formula & system & functional & remark & result \\
\hline
a-In–Ga–Zn–O with cation ratio In:Ga:Zn = 3:2:1 & In atom (bonded to 5 O; to 6 O without the defect; 2.39 Å from the defect) at an O vacancy with one H 2.3 Å away (charge -1; as H on metal; the missing O was bonded to 2 In and 2 Ga; the metals nearest to the vacant site are In at 1.8 Å, Ga at 2.2 Å, In at 2.4 Å, Ga at 2.4 Å and In at 2.8 Å) & LAK on r2SCAN geometries & such values missed their lab check, which had only other elements; a learned potential made the glass; metals trap two of the electrons, and in HSE06 such forms are almost never as stable as charge +1 & quadrupole coupling constant C_Q of ¹¹⁵In 156 MHz \\
a-InGaO (In:Ga = 3:1) & In atom (bonded to 5 O; 2.83 Å from the defect) at an O vacancy (charge +2; the missing O was bonded to 3 In; nearest metals In at 2.4 Å, In at 2.6 Å, In at 2.8 Å, In at 2.8 Å and Ga at 2.9 Å) & r2SCAN meta-GGA & such values missed their lab check, which had only other elements; a learned potential made the glass & quadrupole coupling constant C_Q of ¹¹⁵In 192 MHz; asymmetry parameter η of the electric field gradient tensor 0.86 \\